orthorhombic Ni2BaP4 by r2SCAN -> elastic constant C11 172 GPa, elastic constant C12 88.7 GPa, elastic constant C13 51.9 GPa, elastic constant C22 157 GPa, elastic constant C23 77.2 GPa, elastic constant C33 203 GPa